Calculated properties

Calculations on an O atom (bonded to 2 In, 1 Ga and 1 Zn at 1.89 to 2.50 Å) in low-density a-InGaZnO4 (ρ = 5.24 g/cm³) (defect-free, melt-quenched sample 8) with LAK on r2SCAN geometries (remark: such values missed their lab check; a learned potential made the glass) yield a C_Q (e²qQ/h) of ¹⁷O of 2.42 MHz.